DFT results

r²SCAN predicts that a Zn atom (with a share of the trapped electrons; neighbours O at 2.01, 2.02 and 2.03 Å; nearest metal Zn at 2.56 Å; 1.86 Å from the defect) at an O vacancy holding one H (charge -1; as H on metal; the missing O was bonded to 1 In and 2 Zn; nearest metals In at 1.7 Å, Zn at 1.8 Å, Zn at 1.9 Å, Zn at 2.5 Å and Zn at 3.2 Å) in low-density amorphous InGaZnO₄ (5.24 g/cm³) (remark: a learned potential made the glass; metals trap two of the electrons, and in HSE06 such forms are almost never as stable as charge +1) has an increase in s-electron count within the atomic sphere relative to the same atom without the defect of 0.05.